Simulation summary

Task: estimate the DFT (PBEsol) result for AgTaCl6 (R-3).
Answer: static relative permittivity 12

Q: What does r²SCAN+D3(BJ) give for NaHClBr (Cm) (-0.75% biaxial strain in the (100) plane)?
A: The static relative permittivity is 7.

Task: estimate the DFT (PBEsol) result for Y2ScInN4 (Cmmm, No. 65) (external pressure of 4 GPa) (remark: doubtful).
Answer: static relative permittivity 76

Task: estimate the DFT (PBEsol) result for SiS2 (P3221, No. 154) (external pressure of 1.5 GPa).
Answer: static relative permittivity 10